Relaxed structures from a DFT study of these cases:
- an O vacancy with added H near the interface of Al2O3 on GaN(0001)
- an O vacancy near the interface of Al2O3 on GaN(0001)

They can include metastable forms and reference structures, such as a clean host or a free molecule. Learned potentials proposed many of the starting structures, and made any amorphous part.

A periodic cell (Al52Ga75H5N75O78, charge +3), relaxed in r2SCAN:
285
Lattice="11.4785 0 0 -0.4415 11.47 0 -0.3313 -0.3754 23.6772" pbc="T T T"
N 0.795 10.094 0.029
N 8.739 2.457 0.113
N 2.529 4.001 0.064
N 10.967 4.753 0.101
N 7.829 5.46 0.069
N 6.527 0.169 0.237
N 0.349 1.656 0.171
N 4.771 6.249 0.166
N 1.721 7.028 0.228
N 6.929 8.555 0.191
N 3.885 9.359 0.189
N 9.154 10.913 0.262
Ga 5.14 1.479 0.683
Ga 2.163 2.198 0.7
Ga 7.302 3.67 0.704
Ga 10.497 2.935 0.766
Ga 4.308 4.453 0.753
Ga 1.236 5.212 0.804
Ga 6.544 6.732 0.811
Ga 3.542 7.55 0.826
Ga 2.579 10.669 0.76
Ga 10.966 11.335 0.816
Ga 8.269 0.765 0.857
Ga 9.495 5.617 0.882
Ga 0.704 8.45 0.904
Ga 5.598 9.86 0.862
Ga 8.426 9.338 0.967
N 5.177 1.429 2.665
N 2.108 2.193 2.665
N 10.499 2.962 2.71
N 7.392 3.714 2.682
N 4.304 4.481 2.71
N 1.226 5.25 2.733
N 9.608 6.006 2.72
N 6.523 6.777 2.745
N 3.43 7.556 2.75
N 0.345 8.317 2.729
N 2.531 10.611 2.708
N 10.948 11.369 2.738
N 8.283 0.677 2.772
N 8.726 9.083 2.783
N 5.641 9.849 2.777
Ga 6.498 0.185 3.393
Ga 3.427 0.934 3.362
Ga 0.36 1.697 3.375
Ga 8.724 2.472 3.39
Ga 5.626 3.201 3.352
Ga 2.553 3.959 3.372
Ga 10.963 4.723 3.408
Ga 7.808 5.481 3.394
Ga 4.748 6.254 3.381
Ga 1.685 7.006 3.415
Ga 10.053 7.789 3.379
Ga 6.927 8.548 3.438
Ga 3.858 9.347 3.4
Ga 0.79 10.13 3.428
Ga 9.187 10.904 3.432
N 6.511 0.174 5.323
N 3.415 0.924 5.305
N 0.341 1.682 5.316
N 8.734 2.457 5.327
N 5.635 3.213 5.296
N 2.533 3.973 5.317
N 10.935 4.739 5.333
N 7.843 5.505 5.315
N 4.75 6.28 5.315
N 1.655 7.032 5.334
N 10.056 7.796 5.305
N 3.859 9.345 5.329
N 0.775 10.091 5.342
N 9.177 10.87 5.348
N 6.962 8.58 5.351
Ga 4.308 4.487 5.943
Ga 11.385 -0.092 6.008
Ga 8.276 0.672 5.984
Ga 5.177 1.438 5.966
Ga 2.098 2.191 5.989
Ga 10.5 2.949 5.99
Ga 7.396 3.72 5.968
Ga 1.221 5.246 5.999
Ga 9.605 6.013 5.974
Ga 6.519 6.785 5.967
Ga 3.425 7.557 5.969
Ga 0.337 8.307 5.996
Ga 8.741 9.081 5.986
Ga 5.626 9.866 5.98
Ga 2.539 10.619 5.99
N -0.083 -0.109 7.944
N 8.282 0.66 7.922
N 5.166 1.44 7.9
N 2.089 2.188 7.939
N 10.508 2.942 7.935
N 7.402 3.726 7.905
N 4.307 4.5 7.876
N 9.598 6.012 7.908
N 6.529 6.809 7.893
N 3.414 7.563 7.902
N 0.339 8.3 7.933
N 8.757 9.083 7.918
N 5.623 9.877 7.913
N 2.521 10.615 7.923
N 1.208 5.25 7.952
Ga 5.623 3.219 8.521
Ga 2.563 3.971 8.545
Ga 4.757 6.292 8.495
Ga 6.968 8.611 8.522
Ga 3.854 9.352 8.549
Ga 6.5 0.199 8.578
Ga 3.418 0.915 8.586
Ga 0.335 1.657 8.626
Ga 8.729 2.442 8.551
Ga 10.898 4.737 8.576
Ga 7.827 5.518 8.551
Ga 1.668 7.042 8.584
Ga 10.057 7.782 8.58
Ga 0.78 10.072 8.62
Ga 9.185 10.874 8.586
N 5.618 3.238 10.449
N 4.768 6.317 10.41
N 6.978 8.666 10.448
N 6.472 0.257 10.525
N 3.395 0.903 10.535
N 8.732 2.447 10.482
N 2.59 3.97 10.5
N 10.867 4.735 10.543
N 7.792 5.526 10.502
N 10.058 7.755 10.521
N 3.845 9.366 10.48
N 9.208 10.89 10.525
N 0.327 1.625 10.609
N 1.688 7.013 10.562
N 0.787 10.009 10.577
Ga 7.386 3.712 11.046
Ga 1.211 5.202 11.014
Ga 2.11 2.192 11.144
Ga 10.466 2.921 11.138
Ga 4.368 4.554 11.063
Ga 6.496 6.867 11.062
Ga 3.479 7.583 11.089
Ga 8.766 9.114 11.074
Ga 5.619 9.925 11.069
Ga 8.271 0.667 11.191
Ga 5.115 1.518 11.194
Ga 9.523 6.018 11.212
Ga 0.33 8.224 11.241
Ga 2.526 10.59 11.212
Ga -0.517 11.264 11.302
H 8.318 0.618 12.725
O 6.553 7.403 12.827
O 7.329 3.348 12.87
O 4.809 4.795 12.895
O 1.068 4.987 12.852
O 3.875 7.52 12.893
O 9.069 8.993 12.907
O 5.312 10.028 12.879
O 4.685 1.992 12.992
O 1.86 2.382 12.978
O 10.421 2.986 13.089
O 8.989 6.154 13.051
O 0.214 7.832 13.136
O -0.25 10.709 13.109
O 2.543 10.795 13.089
Al 8.112 7.712 13.616
Al 5.634 3.341 13.744
Al 0.592 3.477 13.737
Al 5.273 8.419 13.791
Al 8.749 2.894 13.892
Al 4.058 6.067 13.895
Al 0.854 6.371 13.925
Al 10.578 9.205 14.035
Al 4.141 10.932 13.966
Al 1.147 11.07 14.328
Al 3.005 2.335 14.359
Al 9.354 5.727 14.738
O 2.453 6.171 14.73
O 8.7 1.335 14.773
O 6.959 8.64 14.842
O -0.312 5.364 14.898
O 5.595 0.493 14.995
O 4.169 3.607 14.976
O 9.616 7.608 15.019
O 4.267 9.447 14.98
O 5.087 6.844 15.076
O 0.493 0.734 15.228
O 3.145 0.693 15.161
O 6.707 3.009 15.214
O 9.003 4.059 15.165
O 0.681 9.526 15.238
O 9.45 10.248 15.246
O 1.454 3.107 15.28
Al 10.21 0.511 15.379
Al 7.062 1.211 15.585
O 7.615 5.994 15.701
Al 7.916 9.706 15.912
Al 6.499 7.335 16.109
Al 7.494 4.26 16.277
Al 4.541 0.864 16.477
Al 2.525 6.519 16.454
Al 0.706 2.057 16.594
O 7.246 11.136 16.579
Al 4.346 3.962 16.697
Al -0.14 5.255 16.681
Al 4.115 9.208 16.666
O 10.395 1.579 16.785
O 0.808 6.733 16.81
Al 9.536 7.676 16.8
O 2.699 8.213 16.858
Al 0.956 8.826 16.852
O 7.962 8.352 17.086
O 6.168 1.511 17.198
O 3.817 2.37 17.255
O 5.931 4.539 17.34
O 9.812 6.005 17.269
O 5.364 8.087 17.349
O 3.226 5.215 17.415
O 0.138 3.727 17.507
O 10.715 8.775 17.483
O 4.023 10.794 17.477
O 8.555 3.853 17.759
Al 9.544 2.45 18.005
Al 7.125 0.419 18.078
O 1.534 1.461 18.137
O 1.518 9.794 18.422
O 8.525 1.167 18.742
Al 9.072 5.309 18.784
Al 3.258 2.305 18.921
Al 5.073 7.698 19.042
Al 1.55 -0.042 19.128
Al 10.301 9.345 19.093
Al 5.882 4.617 19.152
O -0.624 11.057 19.218
O 5.913 10.875 19.287
Al 0.349 3.473 19.36
O 2.164 3.689 19.396
Al 2.961 5.32 19.364
O 4.673 6.024 19.429
O 1.696 6.657 19.447
O 3.762 8.842 19.444
Al 4.109 10.681 19.363
O 10.568 2.237 19.464
O 8.72 10.117 19.519
O 3.372 0.59 19.595
O 4.804 3.262 19.649
O 10.718 4.965 19.599
O 9.653 7.274 19.556
Al 1.971 8.479 19.636
Al 9.896 0.534 19.689
O 7.516 5.158 19.711
Al -0.071 6.64 19.911
O 6.471 8.168 19.936
Al 7.09 9.758 19.903
O 0.134 8.546 20.119
H 7.751 6.9 20.646
O 1.562 -0.308 21.119
O 6.741 2.086 21.349
O 0.543 3.588 21.326
O 3.035 5.16 21.307
Al 9.582 7.551 21.344
O 3.977 10.636 21.34
O 9.364 0.647 21.426
Al 5.224 2.915 21.517
O 2.046 8.622 21.482
Al 3.143 0.455 21.649
O 3.415 2.275 21.558
O 8.961 3.841 21.606
O 5.775 4.723 21.569
Al 7.554 5.034 21.717
O 10.871 6.364 21.7
N 7.921 6.887 21.663
Al 0.487 9.566 21.747
O 7.186 9.81 21.686
Al 2.245 3.639 21.835
O 4.813 7.652 21.771
O 10.018 9.22 21.832
Al 8.355 2.12 21.897
Al 10.619 4.53 21.86
Al 6.564 8.129 21.946
Al 4.483 5.892 21.972
Al 3.657 9.014 22.001
Al 8.762 10.471 22.104
H -0.002 1.264 22.826
H 6.225 -0.243 22.892
H 1.374 6.704 22.886
N 3.081 0.513 23.639
N 5.245 2.842 23.655

A periodic cell (Al52Ga75H5N75O78, charge +2, net moment 1 μB), relaxed in r2SCAN:
285
Lattice="11.4785 0 0 -0.4415 11.47 0 -0.3313 -0.3754 23.6772" pbc="T T T"
N 3.4 0.914 0.01
N 2.518 4.039 0.092
N 6.969 8.568 0.069
N 0.799 10.121 0.101
N 0.328 1.709 0.211
N 8.748 2.455 0.162
N 10.967 4.801 0.168
N 4.728 6.315 0.153
N 3.886 9.385 0.199
N 9.128 10.906 0.244
N 6.519 0.194 0.254
N 1.669 7.087 0.268
N 10.015 7.848 0.284
Ga 5.139 1.497 0.707
Ga 2.143 2.228 0.736
Ga 7.344 3.734 0.692
Ga 6.556 6.761 0.701
Ga 10.486 3.025 0.823
Ga 4.302 4.503 0.755
Ga 1.229 5.271 0.846
Ga 9.563 6.012 0.777
Ga 3.461 7.6 0.848
Ga 5.657 9.841 0.83
Ga 2.54 10.656 0.802
Ga 10.929 11.358 0.81
Ga 8.29 0.72 0.88
Ga 0.327 8.374 0.856
Ga 8.669 9.115 0.875
N 5.171 1.454 2.681
N 2.098 2.22 2.696
N 7.382 3.746 2.667
N 4.297 4.507 2.71
N 9.588 6.026 2.73
N 6.527 6.798 2.677
N 2.531 10.637 2.745
N 8.272 0.7 2.796
N 10.49 2.986 2.753
N 1.217 5.28 2.773
N 3.422 7.578 2.772
N 0.333 8.34 2.78
N 8.703 9.106 2.795
N 5.638 9.858 2.758
N 10.93 11.388 2.75
Ga 5.625 3.23 3.345
Ga 6.493 0.19 3.384
Ga 3.418 0.954 3.372
Ga 0.34 1.706 3.385
Ga 8.71 2.494 3.387
Ga 2.54 3.993 3.384
Ga 10.922 4.77 3.401
Ga 7.823 5.517 3.361
Ga 4.761 6.288 3.355
Ga 1.658 7.061 3.419
Ga 10.033 7.812 3.393
Ga 6.944 8.57 3.404
Ga 3.86 9.367 3.397
Ga 0.773 10.125 3.417
Ga 9.161 10.891 3.42
N 6.498 0.181 5.329
N 3.407 0.94 5.324
N 0.328 1.695 5.336
N 8.715 2.474 5.339
N 5.626 3.226 5.301
N 2.525 3.988 5.337
N 7.825 5.521 5.311
N 4.746 6.294 5.31
N 10.037 7.81 5.343
N 6.945 8.587 5.346
N 3.853 9.36 5.341
N 10.918 4.757 5.35
N 1.645 7.049 5.359
N 0.763 10.108 5.357
N 9.161 10.882 5.362
Ga 4.303 4.504 5.938
Ga 11.368 -0.085 6.006
Ga 8.266 0.683 5.98
Ga 5.171 1.449 5.964
Ga 2.086 2.203 5.989
Ga 10.485 2.967 5.985
Ga 7.385 3.743 5.966
Ga 1.203 5.264 5.994
Ga 9.584 6.028 5.976
Ga 6.512 6.799 5.963
Ga 3.417 7.568 5.962
Ga 0.32 8.323 5.998
Ga 8.72 9.092 5.988
Ga 5.619 9.871 5.98
Ga 2.525 10.628 5.987
N 8.266 0.667 7.937
N 5.157 1.443 7.912
N 2.076 2.19 7.95
N 10.491 2.948 7.945
N 7.386 3.737 7.919
N 4.3 4.505 7.885
N 9.575 6.017 7.929
N 6.517 6.814 7.909
N 3.404 7.568 7.912
N 8.732 9.088 7.941
N 5.612 9.881 7.931
N 2.509 10.618 7.936
N -0.103 -0.105 7.96
N 1.191 5.254 7.965
N 0.319 8.306 7.954
Ga 5.613 3.22 8.525
Ga 2.55 3.975 8.533
Ga 4.746 6.298 8.497
Ga 6.95 8.612 8.542
Ga 6.489 0.201 8.586
Ga 3.407 0.917 8.585
Ga 0.318 1.662 8.619
Ga 8.712 2.451 8.553
Ga 10.877 4.743 8.575
Ga 7.809 5.524 8.572
Ga 1.653 7.049 8.575
Ga 10.034 7.786 8.588
Ga 3.843 9.357 8.552
Ga 0.765 10.078 8.619
Ga 9.166 10.876 8.592
N 4.752 6.314 10.424
N 3.384 0.898 10.547
N 8.714 2.451 10.496
N 5.606 3.224 10.466
N 2.578 3.963 10.495
N 7.768 5.523 10.545
N 10.03 7.75 10.547
N 6.952 8.658 10.486
N 3.832 9.364 10.498
N 9.185 10.881 10.547
N 6.46 0.253 10.551
N 0.31 1.621 10.614
N 10.844 4.734 10.557
N 1.671 7.012 10.57
N 0.773 10.008 10.59
Ga 4.354 4.544 11.05
Ga 1.196 5.194 10.992
Ga 2.094 2.187 11.136
Ga 10.452 2.918 11.14
Ga 7.366 3.704 11.077
Ga 6.471 6.865 11.101
Ga 3.459 7.579 11.087
Ga 8.74 9.106 11.104
Ga 5.598 9.927 11.096
Ga 8.26 0.672 11.201
Ga 5.099 1.507 11.209
Ga 9.503 6.011 11.248
Ga 0.308 8.22 11.233
Ga 2.513 10.588 11.221
Ga -0.536 11.263 11.298
H 8.334 0.661 12.741
O 1.067 4.957 12.828
O 7.31 3.305 12.912
O 4.811 4.763 12.886
O 6.515 7.393 12.894
O 3.862 7.5 12.903
O 5.288 10.029 12.92
O 4.68 1.942 13.042
O 1.865 2.352 12.977
O 9.016 8.965 12.953
O 10.416 2.943 13.106
O 8.969 6.114 13.12
O 0.165 7.808 13.139
O -0.284 10.694 13.116
O 2.534 10.777 13.108
Al 0.594 3.457 13.733
Al 8.095 7.657 13.671
Al 5.628 3.306 13.775
Al 5.218 8.423 13.795
Al 8.751 2.832 13.9
Al 4.003 6.009 13.863
Al 0.812 6.336 13.897
Al 10.558 9.185 14.028
Al 4.117 10.953 14.03
Al 1.133 11.043 14.312
Al 3.023 2.306 14.355
O 2.407 6.155 14.687
O 8.694 1.29 14.835
Al 9.343 5.672 14.831
O -0.313 5.283 14.862
O 4.147 3.63 14.969
O 6.95 8.52 14.985
O 4.277 9.428 15.036
O 5.632 0.444 15.073
O 4.933 6.755 15.148
O 9.575 7.592 15.065
O 0.507 0.7 15.245
O 3.199 0.666 15.179
O 8.943 4 15.18
O 0.699 9.5 15.208
O 6.64 2.948 15.292
O 1.476 3.074 15.264
O 9.454 10.209 15.284
Al 10.225 0.478 15.406
Al 7.086 1.155 15.683
O 7.542 5.939 15.746
Al 7.953 9.61 15.973
Al 6.339 7.176 16.104
Al 7.453 4.202 16.313
Al 2.561 6.536 16.398
Al 4.602 0.852 16.549
Al 0.733 2.055 16.596
Al -0.069 5.213 16.643
Al 4.338 3.99 16.692
O 0.813 6.752 16.712
Al 4.163 9.202 16.74
O 7.259 11.004 16.663
O 10.416 1.567 16.794
Al 9.664 7.588 16.834
Al 0.999 8.794 16.802
O 2.725 8.219 16.885
O 9.808 5.869 17.083
O 6.255 1.402 17.314
O 3.905 2.381 17.27
O 8.084 8.307 17.277
O 5.908 4.56 17.393
O 3.196 5.226 17.38
O 5.418 8.058 17.429
O 10.78 8.775 17.435
O 0.204 3.701 17.466
O 4.083 10.78 17.559
O 8.509 3.815 17.787
Al 9.536 2.435 17.996
O 1.614 1.478 18.091
Al 7.198 0.258 18.191
O 1.432 9.819 18.455
O 8.586 1.105 18.767
Al 9.052 5.279 18.772
Al 3.298 2.344 18.928
Al 10.593 9.578 18.985
Al 8.121 8.352 19.095
O -0.119 -0.211 19.225
Al 1.637 0.048 19.155
Al 5.832 4.637 19.224
Al 5.081 7.721 19.174
Al 0.361 3.567 19.346
O 9.365 7.08 19.269
O 10.577 2.331 19.448
O 2.183 3.72 19.362
O 10.746 5.027 19.427
Al 2.891 5.382 19.364
O 4.614 6.041 19.402
O 1.614 6.676 19.424
O 3.734 8.865 19.445
O 8.889 9.865 19.395
Al 4.105 10.694 19.455
O 5.908 10.883 19.496
O 3.391 0.628 19.602
O 4.823 3.223 19.697
Al 1.901 8.466 19.658
Al 9.969 0.668 19.753
O 7.51 5.089 19.812
Al -0.266 6.7 19.886
O 6.652 7.972 19.946
O 0.033 8.484 20.037
H 6.407 10.597 20.353
O 1.56 -0.23 21.143
O 0.557 3.687 21.295
O 2.984 5.233 21.304
O 9.369 0.67 21.422
O 6.92 2.676 21.438
O 3.929 10.682 21.377
O 5.653 4.827 21.523
O 1.978 8.701 21.467
O 3.382 2.326 21.585
Al 5.153 3.02 21.598
O 9.137 3.784 21.58
Al 7.455 4.545 21.618
O 10.739 6.358 21.605
O 4.807 7.754 21.642
O 7.073 10.006 21.599
Al 3.117 0.51 21.745
Al 6.582 8.337 21.819
O 10.102 9.381 21.817
Al 2.228 3.71 21.883
Al 0.474 9.692 21.872
Al 8.494 2.146 21.993
Al 10.664 4.559 21.987
Al 4.422 6 21.979
Al 3.603 9.06 22.036
Al 8.686 10.476 22.076
Al 9.647 7.656 22.151
H 6.255 -0.26 22.914
H -0.019 1.323 22.867
H 1.341 6.728 22.925
N 5.246 2.874 23.649
N 7.535 5.117 23.584

A periodic cell (Al52Ga75H5N75O78, charge +2, net moment 1 μB), relaxed in r2SCAN:
285
Lattice="11.4785 0 0 -0.4415 11.47 0 -0.3313 -0.3754 23.6772" pbc="T T T"
N 3.394 0.914 0.008
N 2.518 4.041 0.082
N 6.975 8.579 0.055
N 0.798 10.111 0.09
N 0.326 1.706 0.204
N 8.747 2.455 0.152
N 10.964 4.8 0.167
N 4.727 6.316 0.151
N 3.887 9.382 0.201
N 9.116 10.905 0.24
N 6.514 0.198 0.254
N 1.668 7.085 0.27
N 10.011 7.842 0.298
Ga 5.13 1.501 0.708
Ga 2.142 2.231 0.727
Ga 7.342 3.733 0.684
Ga 6.553 6.762 0.696
Ga 10.486 3.024 0.816
Ga 4.299 4.504 0.751
Ga 1.229 5.268 0.842
Ga 9.562 6.005 0.782
Ga 3.459 7.598 0.848
Ga 5.652 9.844 0.827
Ga 2.536 10.654 0.794
Ga 10.933 11.353 0.8
Ga 8.285 0.727 0.876
Ga 0.328 8.371 0.858
Ga 8.671 9.113 0.88
N 5.169 1.456 2.681
N 2.096 2.222 2.69
N 10.49 2.985 2.748
N 7.381 3.747 2.662
N 4.296 4.508 2.708
N 9.588 6.024 2.734
N 6.526 6.8 2.671
N 2.529 10.636 2.74
N 10.93 11.387 2.741
N 8.272 0.701 2.792
N 1.217 5.28 2.771
N 3.422 7.577 2.773
N 0.333 8.339 2.782
N 8.703 9.105 2.796
N 5.639 9.858 2.755
Ga 5.624 3.233 3.341
Ga 6.492 0.192 3.38
Ga 3.414 0.954 3.366
Ga 0.34 1.705 3.378
Ga 8.71 2.497 3.381
Ga 2.539 3.993 3.382
Ga 10.924 4.768 3.401
Ga 7.821 5.517 3.359
Ga 4.76 6.289 3.353
Ga 1.658 7.059 3.42
Ga 10.034 7.81 3.393
Ga 6.944 8.57 3.403
Ga 3.858 9.368 3.393
Ga 0.773 10.125 3.415
Ga 9.163 10.892 3.415
N 6.501 0.181 5.326
N 3.405 0.94 5.318
N 0.329 1.694 5.331
N 8.718 2.478 5.332
N 5.627 3.231 5.298
N 2.527 3.99 5.337
N 7.825 5.522 5.31
N 4.748 6.295 5.31
N 10.04 7.81 5.344
N 6.948 8.585 5.345
N 3.853 9.359 5.338
N 10.921 4.758 5.352
N 1.647 7.05 5.361
N 0.763 10.108 5.357
N 9.167 10.881 5.356
Ga 4.303 4.506 5.94
Ga 11.372 -0.083 6.006
Ga 8.274 0.686 5.966
Ga 5.169 1.452 5.953
Ga 2.086 2.204 5.986
Ga 10.489 2.966 5.983
Ga 7.386 3.744 5.963
Ga 1.206 5.266 5.998
Ga 9.585 6.029 5.975
Ga 6.512 6.798 5.965
Ga 3.419 7.568 5.963
Ga 0.322 8.324 6
Ga 8.723 9.093 5.985
Ga 5.62 9.868 5.97
Ga 2.525 10.63 5.984
N 8.284 0.671 7.916
N 5.156 1.447 7.898
N 2.077 2.194 7.947
N 10.496 2.947 7.944
N 7.39 3.737 7.916
N 4.3 4.509 7.89
N 9.573 6.02 7.928
N 6.517 6.811 7.913
N 3.409 7.568 7.916
N 8.737 9.09 7.938
N 5.616 9.875 7.92
N 2.511 10.62 7.934
N -0.096 -0.101 7.962
N 1.195 5.258 7.972
N 0.322 8.307 7.959
Ga 6.504 0.205 8.536
Ga 8.717 2.452 8.549
Ga 5.616 3.222 8.52
Ga 2.551 3.973 8.541
Ga 4.747 6.297 8.509
Ga 6.956 8.609 8.536
Ga 3.843 9.359 8.546
Ga 3.406 0.922 8.582
Ga 0.325 1.665 8.63
Ga 10.876 4.743 8.57
Ga 7.811 5.522 8.577
Ga 1.659 7.053 8.583
Ga 10.036 7.787 8.591
Ga 0.767 10.081 8.623
Ga 9.173 10.877 8.59
N 4.754 6.312 10.447
N 6.496 0.257 10.475
N 3.387 0.908 10.542
N 8.718 2.454 10.49
N 5.608 3.222 10.462
N 2.578 3.964 10.506
N 10.838 4.735 10.543
N 6.958 8.655 10.484
N 3.836 9.371 10.496
N 9.195 10.879 10.547
N 0.321 1.628 10.634
N 7.767 5.523 10.553
N 1.684 7.02 10.586
N 10.031 7.75 10.553
N 0.775 10.012 10.595
Ga 1.191 5.198 10.984
Ga 5.613 9.956 11.028
Ga 10.451 2.922 11.143
Ga 7.366 3.699 11.087
Ga 4.356 4.533 11.057
Ga 6.478 6.869 11.109
Ga 3.472 7.591 11.104
Ga 8.744 9.108 11.114
Ga 8.269 0.673 11.188
Ga 5.141 1.474 11.156
Ga 2.104 2.194 11.178
Ga 0.309 8.225 11.239
Ga 2.512 10.601 11.221
Ga 9.505 6.007 11.252
Ga -0.532 11.267 11.308
H 8.314 0.652 12.728
O 0.981 4.974 12.801
O 7.294 3.284 12.914
O 4.794 4.696 12.912
O 6.51 7.419 12.915
O 3.96 7.551 12.931
O 5.332 10.186 12.85
O 4.861 1.684 13.015
O 1.866 2.413 13.028
O 9 8.963 12.967
O 10.381 2.944 13.107
O 8.963 6.101 13.126
O 0.147 7.818 13.142
O -0.292 10.705 13.13
O 2.529 10.812 13.099
Al 0.521 3.515 13.75
Al 8.102 7.641 13.698
Al 5.271 8.624 13.697
Al 5.606 3.178 13.78
Al 4.046 6.024 13.838
Al 8.721 2.82 13.916
Al 0.798 6.346 13.896
Al 4.145 11.194 13.93
Al 10.553 9.195 14.036
Al 1.141 11.034 14.332
Al 2.835 2.334 14.532
O 2.418 6.129 14.576
O 8.687 1.277 14.849
Al 9.354 5.657 14.839
O -0.309 5.249 14.856
O 4.131 3.494 14.972
O 6.893 8.492 15.008
O 4.329 9.498 14.968
O 5.635 0.467 15.149
O 9.556 7.572 15.065
O 3.171 0.684 15.181
O 8.929 3.999 15.188
O 0.689 9.484 15.202
O 0.501 0.69 15.282
O 6.646 2.938 15.303
O 1.367 3.105 15.315
O 9.429 10.191 15.305
Al 10.213 0.464 15.428
O 4.738 6.494 15.404
Al 7.099 1.152 15.747
O 7.516 5.947 15.757
Al 7.912 9.603 15.998
Al 6.244 7.12 16.099
Al 7.445 4.201 16.323
Al 2.771 6.541 16.274
Al 4.612 0.872 16.593
Al 0.008 5.225 16.64
O 0.935 6.741 16.598
Al 0.676 2.053 16.659
Al 4.351 3.988 16.68
Al 4.19 9.268 16.675
O 7.246 11.009 16.694
O 10.382 1.569 16.815
Al 9.652 7.583 16.833
O 2.789 8.235 16.821
Al 1.037 8.693 16.756
O 9.867 5.873 17.087
O 3.896 2.391 17.289
O 8.114 8.338 17.301
O 6.263 1.423 17.366
O 5.913 4.548 17.403
O 3.176 5.195 17.37
O 5.43 8.1 17.409
O 10.829 8.698 17.441
O 0.197 3.713 17.505
O 4.059 10.797 17.558
O 8.513 3.832 17.794
Al 9.504 2.431 18.03
O 1.621 1.479 18.105
Al 7.163 0.238 18.252
O 1.416 9.784 18.459
O 8.574 1.094 18.784
Al 9.062 5.284 18.781
Al 3.297 2.348 18.951
Al 10.669 9.575 18.956
Al 1.667 0.03 19.147
Al 5.089 7.749 19.148
Al 8.148 8.379 19.105
O -0.093 -0.204 19.191
Al 5.826 4.647 19.23
Al 2.88 5.388 19.318
O 9.37 7.082 19.285
Al 0.347 3.56 19.373
O 2.175 3.719 19.389
O 4.612 6.062 19.377
O 1.591 6.681 19.396
O 8.954 9.873 19.427
O 10.569 2.312 19.462
O 10.734 5.022 19.473
O 3.738 8.868 19.464
Al 4.169 10.699 19.473
O 5.931 10.838 19.525
O 3.405 0.62 19.616
Al 9.969 0.622 19.735
O 4.819 3.233 19.706
Al 1.919 8.461 19.663
O 7.51 5.096 19.817
Al -0.271 6.708 19.9
O 6.668 7.977 19.946
O 0.041 8.498 20.088
H 6.618 10.424 20.674
O 1.566 -0.26 21.136
O 0.548 3.672 21.31
O 2.975 5.248 21.29
O 9.366 0.658 21.415
O 6.917 2.678 21.439
O 3.938 10.681 21.405
O 5.649 4.832 21.519
O 1.995 8.669 21.478
O 3.38 2.323 21.584
Al 5.15 3.019 21.593
O 9.133 3.784 21.582
Al 7.451 4.541 21.614
O 10.741 6.362 21.623
O 7.063 10.008 21.575
Al 3.117 0.499 21.737
O 4.818 7.747 21.651
Al 6.582 8.284 21.811
O 10.089 9.363 21.844
Al 0.478 9.654 21.85
Al 2.229 3.715 21.863
Al 8.496 2.143 21.98
Al 10.659 4.559 21.983
Al 4.411 5.998 21.974
Al 3.611 9.056 22.036
Al 8.718 10.482 22.079
Al 9.643 7.646 22.167
H 6.216 -0.234 22.913
H -0.017 1.325 22.86
H 1.343 6.728 22.927
N 5.244 2.874 23.647
N 7.533 5.12 23.582
